Computed values

Q: What does r2SCAN meta-GGA give for cesium lanthanum iridium hydride (CsLaIrH₅) (space group P4/nmm)?
A: The atomic volume is 16.7 Å3/atom.

Task: estimate the GGA-PBE result for EuMgGa intermetallic (space group Pnma).
Answer: shear modulus 23 GPa and Young's modulus 56 GPa

Q: What does r²SCAN+U give for lithium iron chromium oxide (Li₄FeCr₃O₈) (space group P4̄m2)?
A: The calculated density is 4.42 g/cc and the E_hull (compound itself excluded from the hull) is 27 meV per atom.

Q: What does r2SCAN meta-GGA give for cesium rhodium zinc germanide (CsRh₄Zn₂Ge₂) (space group P4/mmm)?
A: The E_form is -0.38 eV/atom.